Computed values

Within rev-vdW-DF2//r2SCAN+rVV10, the etch reaction Co(s) + Htfac(g) → Co(tfac)(g) + 0.5 H2(g) (tfac = trifluoroacetylacetonate) of bulk cobalt [P63/mmc] (remark: only r2SCAN+rVV10 has a lab check's verdict) is found to have an overall reaction energy per atom removed of 3.06 eV.
The reaction In* + 3 F* + H2(g) → In vacancy + InHF2(g) + HF(g) at a top In atom (originally bonded to 6 F) on InF₃ (011̄2) (1.17 nm² surface cell) was studied in r2SCAN+rVV10 (remark: this method missed its lab check on which materials etch), where its overall reaction energy per atom removed equals 5.16 eV.
Within HSE06-D3(BJ)//r2SCAN+rVV10, the reaction Zn* + 2 F* + 2 HBr(g) → Zn vacancy + ZnBr2(g) + 2 HF(g) at a top Zn atom (originally bonded to 4 F and 1 O) on fluorinated wurtzite ZnO(10-10), with 11.9 F per nm² (1.34 nm² cell) (remark: r2SCAN+rVV10 missed its lab check on which materials etch; the surface is metastable, as it has a lower form) is found to have an overall reaction energy per atom removed of 0.76 eV.
The etch reaction LaF3(s) + 2 pyridine(g) → LaF3(py)2(g) (py = pyridine) of solid LaF₃ [P-3c1] was studied in rev-vdW-DF2//r2SCAN+rVV10 (remark: only r2SCAN+rVV10 has a lab check's verdict), where its overall reaction energy per atom removed equals 2.08 eV.
The etch reaction MnCl2(s) + Hacac(g) → MnCl(acac)(g) + HCl(g) of solid MnCl₂ [R-3m] was studied in HSE06-D3(BJ)//r2SCAN+rVV10 (remark: only r2SCAN+rVV10 has a lab check's verdict), where its overall reaction energy per atom removed equals 2.28 eV.
The reaction Al* + 3 F* + 2 Hhfac(g) → Al vacancy + AlF(hfac)2(g) + 2 HF(g) at a top Al atom (originally bonded to 5 F) on α-AlF₃(112̄0) (1.39 nm² surface cell) was studied in r2SCAN+rVV10 (remark: this method missed its lab check on which materials etch), where its overall reaction energy per atom removed equals 3.21 eV.
Within r2SCAN+rVV10, the reaction Y* + 3 Hhfac(g) → Y vacancy holding 3 H + Y(hfac)3(g) at a top Y atom (originally bonded to 5 O) on clean (111) surface of bixbyite Y₂O₃ (1.94 nm² surface cell) (remark: this method missed its lab check on which materials etch) is found to have an overall reaction energy per atom removed of -2.11 eV.
Within r2SCAN+rVV10, the reaction Al* + 3 F* + 3 HNMe2(g) → Al vacancy + Al(NMe2)3(g) + 3 HF(g) at a top Al atom (originally bonded to 4 F and 2 O) on AlOF (amorphous) (1.39 nm² supercell with the surface rebuilt) (remark: this method missed its lab check on which materials etch; one site of one small amorphous model) is found to have an overall reaction energy per atom removed of 8.76 eV.
The reaction Al* + 3 H(Me2amd)(g) → Al vacancy holding 3 H + Al(Me2amd)3(g) (Me2amd = N,N'-dimethylacetamidinate) at a top Al atom (originally bonded to 3 O) on pristine amorphous Al₂O₃ surface (1.11 nm² surface cell) was studied in RPBE//r2SCAN+rVV10 (remark: r2SCAN+rVV10 missed its lab check on which materials etch; one patch of a glass that a learned potential made), where its overall reaction energy per atom removed equals -0.86 eV.
Within RPBE//r2SCAN+rVV10, the etch reaction LaCl3(s) + 2 PMe3(g) → LaCl3(PMe3)2(g) of solid LaCl₃ [P63/m] (remark: only r2SCAN+rVV10 has a lab check's verdict) is found to have an overall reaction energy per atom removed of 0.10 eV.
The reaction Zr* + 4 F* + Sn(acac)2(g) → Zr vacancy + ZrF3(acac)(g) + SnF(acac)(g) at a top Zr atom (originally bonded to 6 F) on β-ZrF₄(100) slab (1.54 nm² surface cell) was studied in ωB97M-V//r2SCAN+rVV10 (remark: r2SCAN+rVV10 missed its lab check on which materials etch), where its overall reaction energy per atom removed equals 3.04 eV.
The reaction Ga* + 3 F* + 2 HCl(g) → Ga vacancy + GaFCl2(g) + 2 HF(g) at a top Ga atom (originally bonded to 5 F) on fivefold site on the (011̄2) surface of GaF₃ (2.01 nm² surface cell) was studied in ωB97M-V//r2SCAN+rVV10 (remark: r2SCAN+rVV10 missed its lab check on which materials etch), where its overall reaction energy per atom removed equals 3.73 eV.
The reaction Sc* + 3 F* + 2 Sn(acac)2(g) → Sc vacancy + ScF(acac)2(g) + 2 SnF(acac)(g) at a top Sc atom (originally bonded to 6 F) on ScF3(100) at its sixfold site (1.62 nm² cell) was studied in RPBE//r2SCAN+rVV10 (remark: r2SCAN+rVV10 missed its lab check on which materials etch; includes a rearrangement of the surface; the vacancy's form may be peculiar to r2SCAN+rVV10), where its overall reaction energy per atom removed equals 2.40 eV.
The reaction Zr* + 4 F* + 2 Sn(acac)2(g) → Zr vacancy + ZrF2(acac)2(g) + 2 SnF(acac)(g) at a top Zr atom (originally bonded to 6 F) on β-ZrF4(100) (1.54 nm² cell) was studied in RPBE//r2SCAN+rVV10 (remark: r2SCAN+rVV10 missed its lab check on which materials etch), where its overall reaction energy per atom removed equals -0.18 eV.
Within RPBE//r2SCAN+rVV10, the reaction Hf* + 4 F* + CH3SH(g) → Hf vacancy + HfF3(SCH3)(g) + HF(g) at a top Hf atom (originally bonded to 6 F) on HfF₄ (100) (1.52 nm² surface cell) (remark: r2SCAN+rVV10 missed its lab check on which materials etch) is found to have an overall reaction energy per atom removed of 1.80 eV.
Within RPBE//r2SCAN+rVV10, the reaction Y* + 3 F* + 3 CH3OH(g) → Y vacancy + Y(OCH3)3(g) + 3 HF(g) at a top Y atom (originally bonded to 8 F) on YF₃ (010) (1.66 nm² surface cell) (remark: r2SCAN+rVV10 missed its lab check on which materials etch) is found to have an overall reaction energy per atom removed of 5.37 eV.
The reaction Hf* + 4 F* + 4 HCl(g) → Hf vacancy + HfCl4(g) + 4 HF(g) at a top Hf atom (originally bonded to 5 F and 1 O) on F-covered amorphous HfO₂ (6.7 F atoms/nm²) (1.19 nm² surface cell) was studied in RPBE//r2SCAN+rVV10 (remark: r2SCAN+rVV10 missed its lab check on which materials etch; one patch of a glass that a learned potential made; the surface is metastable, as it has a lower form), where its overall reaction energy per atom removed equals 2.42 eV.
The reaction Cu* + 2 Cl* + 2 H2(g) → Cu vacancy + CuH2(g) + 2 HCl(g) at a top Cu atom (originally bonded to 4 Cl) on CuCl₂ (001) (1.67 nm² surface cell) was studied in RPBE//r2SCAN+rVV10 (remark: r2SCAN+rVV10 missed its lab check on which materials etch; a lower magnetic state may exist; its electronic state is in doubt), where its overall reaction energy per atom removed equals 3.50 eV.
The reaction Cd* + 2 F* + 2 CH4(g) → Cd vacancy + Cd(CH3)2(g) + 2 HF(g) at a top Cd atom (originally bonded to 7 F) on CdF₂ (111) (1.50 nm² surface cell) was studied in r2SCAN+rVV10 (remark: this method missed its lab check on which materials etch), where its overall reaction energy per atom removed equals 6.28 eV.
The reaction Zr* + 4 F* + 4 Sn(acac)2(g) → Zr vacancy + Zr(acac)4(g) + 4 SnF(acac)(g) at a top Zr atom (originally bonded to already come out onto the surface, 6.4 Å from its site, and has 6 F) on fluorinated monoclinic ZrO2(-111), with 18.0 F per nm² (in a rebuilt form of the surface, 1.33 nm² cell) was studied in r2SCAN+rVV10 (remark: this method missed its lab check on which materials etch; the surface has many rebuilt forms, and lower ones may exist; the surface is metastable, as it has a lower form), where its overall reaction energy per atom removed equals 1.69 eV.
The reaction Mg* + 2 Cl* + 2 CH3OH(g) → Mg vacancy + Mg(OCH3)2(g) + 2 HCl(g) at a top Mg atom (originally bonded to 5 Cl) on MgCl₂ (101̄4) (1.56 nm² surface cell) was studied in r2SCAN+rVV10 (remark: this method missed its lab check on which materials etch), where its overall reaction energy per atom removed equals 5.15 eV.
The reaction Mg* + 2 F* + 2 Sn(acac)2(g) → Mg vacancy + Mg(acac)2(g) + 2 SnF(acac)(g) at a top Mg atom (originally bonded to 5 F) on MgF2(110) (1.58 nm² cell) was studied in rev-vdW-DF2//r2SCAN+rVV10 (remark: r2SCAN+rVV10 missed its lab check on which materials etch), where its overall reaction energy per atom removed equals 3.56 eV.
Within rev-vdW-DF2//r2SCAN+rVV10, the reaction Ca* + 2 Hacac(g) → Ca vacancy holding 2 H + Ca(acac)2(g) at a top Ca atom (originally bonded to 5 O) on bare CaO(100) (1.37 nm² cell) (remark: r2SCAN+rVV10 missed its lab check on which materials etch) is found to have an overall reaction energy per atom removed of -0.45 eV.
Within ωB97M-V//r2SCAN+rVV10, the reaction Sr* + 2 F* + SiH4(g) → Sr vacancy + SrHF(g) + SiH3F(g) at a top Sr atom (originally bonded to 7 F) on SrF₂ (111) (1.29 nm² surface cell) (remark: r2SCAN+rVV10 missed its lab check on which materials etch) is found to have an overall reaction energy per atom removed of 7.90 eV.